Calculated properties

ZnSiN2 [P-6m2]; r2SCAN+D3(BJ) (remark: doubtful); density of states within about 0.2 eV of the Fermi level: 0.057 states/eV per atom
B2AsSb [P-4m2], -1% (001) biaxial strain; HSE; calculated band gap: 1.39 eV
hexagonal InGaO3, biaxially strained by -4.5% in the (11-20) plane, cell otherwise fixed; PET-OMat-S (machine-learned potential); energy relative to the unstrained cell: 62.19 meV/atom; mean in-plane stress, positive in tension: -20.33 GPa
W2Se3Te [Pmn2_1]; PBE+D3(BJ) (remark: doubtful); hole mass (harmonic mean over directions): 0.940 m_e
CaMn2Pb2 [I4/mmm], spins ferromagnetic; WC; density of states within about 0.4 eV of the Fermi level: 0.718 states/eV per atom; spin polarisation near the Fermi level: -32.54 %; largest spin moment on one atom: 3.825 μB
Ba3Hf2Te7 [I4/mmm]; GGA-PBEsol; formation energy: -1.19 eV per atom
In2AlSb2As [P3m1]; GGA-PBEsol; shear modulus (Hill average): 23.37 GPa; Young's modulus (Hill average): 60.61 GPa; elastic constant C11: 84.64 GPa; elastic constant C12: 36.00 GPa; elastic constant C13: 28.18 GPa; elastic constant C33: 93.43 GPa
Au2PbBi2 [Cmcm], on the lattice of Au2PbSb2; r2SCAN+SOC; calculated band gap: 0.00 eV
Zn4GeSi3Sb8 [P-4]; MACE-MPA-0+D3(BJ) (machine-learned potential); lowest optical phonon at the zone centre (negative if imaginary): 38.38 cm⁻¹
Hf2ZrTiO8 [C222], +3.6% biaxial strain in the (001) plane; r2SCAN+D3(BJ); energy relative to the unstrained cell: 20.53 meV/atom; mean in-plane stress, positive in tension: 6.816 GPa
Ga2NI [P-6m2]; SCAN; density of states within about 0.2 eV of the Fermi level: 0.154 states/eV per atom
GeSb2Se4, freestanding sheet, +0.8% in-plane biaxial strain; vdW-DF-cx (remark: doubtful: so small a gap may close between the k-points); calculated band gap: 0.02 eV
orthorhombic V2O5 [Pmmn]; LAK; hole mass (harmonic mean over directions): 2.280 m_e
CsRbPb2Br6 [P4/mmm]; MACE-MPA-0+D3(BJ) (machine-learned potential); elastic constant C44: 3.72 GPa
In2PAs [R3m], +2.4% biaxial strain in the (0001) plane; GFN1-xTB (tight binding); volume: 28.0 Å³ per atom
hcp Mg [P63/mmc], -1.5% biaxial strain in the (10-10) plane; GGA-PBEsol; density of states within about 0.2 eV of the Fermi level: 0.389 states/eV per atom; energy relative to the unstrained cell: 3.476 meV/atom; mean in-plane stress, positive in tension: -1.372 GPa
cinnabar HgTe, -1% (0001) biaxial strain; r²SCAN (remark: doubtful); mean electron effective mass: 0.44 electron masses [measured: HgTe (F-43m): electron mass 0.029 m_e (5.1e+17 carriers per cm³, 300 K, at Fermi level, degenerate n-type, transverse magnetic field thermopower)]
WMoSe4 [P-6m2], +1.2% (0001) biaxial strain; GFN1-xTB (tight binding); volume: 19.8 Å³ per atom
W6RuPt [P4/mmm]; MACE-MPA-0 (machine-learned potential); formation energy: 0.12 eV per atom
WPtNi [Imm2], strained +1.2% in shear between [001] and [100]; GGA-PBE; density of states within about 0.2 eV of the Fermi level: 0.582 states/eV per atom; mean Fermi velocity: 4.585 10⁵ m/s
Co2N3 [P-3m1]; r²SCAN; density of states within about 0.2 eV of the Fermi level: 0.780 states/eV per atom; spin polarisation near the Fermi level: -40.34 %; largest spin moment on one atom: 1.486 μB
LuFeAl [Amm2]; GGA-PBE; largest spin moment on one atom: 1.940 μB
BiAlO3 [R3]; GGA-PBE; mean electron effective mass: 1.40 electron masses
AgGaC [F-43m]; PET-OMAD-S (machine-learned potential); lowest optical phonon at the zone centre (negative if imaginary): 101.9 cm⁻¹